Task: estimate the r²SCAN result for NaMnAs (space group P4/nmm).
Answer: formation energy from the elements -0.68 eV per atom

Q: What does r²SCAN give for VWNiPt<sub>3</sub> (space group Pmmn)?
A: The net magnetization is 0.00 Bohr magnetons per atom.

Q: What does r²SCAN give for the (100) surface of SrCa(SO4)2 (space group Pmmn)?
A: The ionization energy is 7.56 eV.

Task: estimate the G0W0 from r2SCAN (with r2SCAN's spin-orbit coupling added) result for SbTe<sub>2</sub>F<sub>6</sub> (space group P-1).
Answer: calculated smallest direct gap from G0W0 with spin-orbit coupling 2.58 eV and lowest direct bandgap relative to the fundamental bandgap (one-shot GW with spin-orbit interaction) 0.30 eV

Task: estimate the r²SCAN result for a (101)-oriented surface of Ni<sub>2</sub>Si (space group Pnma) (no spin).
Answer: work function φ 4.95 eV
When Ni2Si (Pnma) is measured, the work function is 4.94 eV.

Task: estimate the r²SCAN result for SrCr<sub>3</sub>O<sub>4</sub> (space group Pm-3n).
Answer: formation energy from the elements -2.06 eV per atom

Q: What does r2SCANh give for SrTe2O7 (space group P212121)?
A: The cell volume per atom is 14.7 A^3/atom.

Q: What does r²SCAN give for 3R-CuRhO<sub>2</sub>?
A: The bulk modulus K is 184 GPa.

Q: What does band alignment in G0W0 (on r2SCAN's bands) give for a (001)-oriented surface of HgZn(SH)SCl (space group P2<sub>1</sub>/m)?
A: The E<sub>vac</sub> − E<sub>VBM</sub> at the G0W0 level is 8.13 eV and the G0W0 electron affinity is 5.03 eV.

Task: estimate the r2SCAN+rVV10 result for NiMnF<sub>8</sub> (space group P2<sub>1</sub>2<sub>1</sub>2).
Answer: largest atomic magnetic moment 2.27 μ_B, saturation magnetic polarisation J<sub>s</sub> 0.00 T and energy of the lowest non-ferromagnetic order relative to the ferromagnetic state -2.8 meV per magnetic atom

Task: estimate the HSE result for Hf<sub>3</sub>AsN<sub>3</sub> (space group P-31m).
Answer: D<sub>calc</sub> 9.73 g/cc and decomposition energy ΔE<sub>d</sub> (compound minus competing phases) 119 meV per atom

Task: estimate the r2SCAN+U result for NiCr2O7 (space group P-1).
Answer: calculated lowest direct bandgap 2.52 eV

Q: What does r²SCAN give for CsC<sub>6</sub> (space group P6<sub>3</sub>/mmc)?
A: The elongation of the Wulff shape is 1, the flatness of the equilibrium crystal shape is 7.2, the fraction of the Wulff shape covered by the predominant {hkl} family is 80 %, the ⟨γ⟩_Wulff is 0.61 J/m^2, the formation energy at a particle size of 5 nm is 0.046 eV per atom and the equilibrium morphology sphericity is 0.52.

Task: estimate the r²SCAN result for Mg<sub>11</sub>As<sub>4</sub>Se<sub>5</sub> (space group C2/m).
Answer: formation energy from the elements -1.10 eV per atom

Task: estimate the r²SCAN result for ScCo2RuB2 (space group Cmmm).
Answer: cell volume per atom 11.0 A^3/atom

Task: estimate the r²SCAN result for Ba2ScPaO6 (space group Fm-3m).
Answer: calculated electronic band gap 3.82 eV

Q: What does G0W0 from r2SCAN give for Na<sub>3</sub>AsO<sub>3</sub>S (space group R3c)?
A: The calculated QP gap at the G0W0 level is 6.25 eV.

Q: What does r²SCAN give for HfMnSi (space group Pnma)?
A: The formation energy from the elements is -0.73 eV per atom.

Task: estimate the r²SCAN result for Sc<sub>2</sub>AsS (space group P4/nmm).
Answer: formation energy from the elements -1.86 eV per atom

Task: estimate the HSE result for Cs2NaLuH6 (space group Fm-3m).
Answer: calculated lowest direct bandgap 4.23 eV and calculated E<sub>g</sub>^SOC 4.18 eV

Task: estimate the r2SCAN+rVV10 result for MgSnBi2 (space group I-42d).
Answer: D<sub>calc</sub> 6.27 g/cc, decomposition energy ΔE<sub>d</sub> (compound minus competing phases) 99 meV per atom, energy of cohesion 2.62 eV per atom and density of states at the Fermi level 0.00 per eV per atom

Task: estimate the r²SCAN result for V<sub>5</sub>S<sub>8</sub> (space group P2/m) (no spin).
Answer: D<sub>calc</sub> 4.03 g/cc, energy of cohesion 4.65 eV per atom and density of states at the Fermi level 0.522 per eV per atom
Experimentally, V5S8 (C2/m) has a density of 3.9 g/cm³ (single crystal, F2/m setting, measured density).

Q: What does r2SCAN+rVV10 give for Al<sub>7</sub>As<sub>4</sub>PS<sub>3</sub> (space group Pmc2<sub>1</sub>)?
A: The G is 33 GPa and the tensile modulus is 83 GPa.

Task: estimate the r2SCANh result for MoSb<sub>2</sub>O<sub>8</sub> (space group P2<sub>1</sub>).
Answer: net magnetization 0.00 Bohr magnetons per atom

Q: What does r2SCANh give for Ag₈Cu₈Al₁₅ReS₃₂ (space group #81)?
A: The calculated E<sub>g</sub>^SOC is 1.30 eV and the decomposition energy ΔE<sub>d</sub> (compound minus competing phases) is 85 meV per atom.

Q: What does r2SCAN+U give for Sr<sub>2</sub>FeTiO<sub>6</sub> (space group P4/mmm)?
A: The bulk modulus K is 176 GPa.

Task: estimate the r²SCAN result for Co<sub>3</sub>RuAl<sub>4</sub> (space group R-3m).
Answer: D<sub>calc</sub> 6.79 g/cc, decomposition energy ΔE<sub>d</sub> (compound minus competing phases) -3 meV per atom, energy of cohesion 4.95 eV per atom and density of states at the Fermi level 0.20 per eV per atom

Task: estimate the r2SCAN+rVV10 result for the (012) surface of CuGaTeS (space group I212121).
Answer: surface energy σ 0.52 J/m^2

Task: estimate the HSE result for a neutral O vacancy in Cs2BeAlTiO4(AsO4) (space group Pc) (O-rich).
Answer: ΔE<sub>f</sub> 2.53 eV

Q: What does r2SCAN+rVV10 give for Rb<sub>2</sub>CaZrO<sub>4</sub> (space group Pbcm)?
A: The D<sub>calc</sub> is 4.78 g/cc, the decomposition energy ΔE<sub>d</sub> (compound minus competing phases) is -3 meV per atom and the energy of cohesion is 5.50 eV per atom.

Task: estimate the r²SCAN result for a (201)-oriented surface of HfZr<sub>2</sub>Ni<sub>2</sub> (space group P4/mbm) (no spin).
Answer: surface energy σ 1.82 J/m^2

Task: estimate the r²SCAN result for TaIrAs (space group Pnma).
Answer: largest atomic magnetic moment 0.22 μ_B, saturation magnetic polarisation J<sub>s</sub> 0.00 T, magnitude of the spin polarisation of the Fermi-level density of states 0.00 % and energy of the lowest non-ferromagnetic order relative to the ferromagnetic state -4 meV per magnetic atom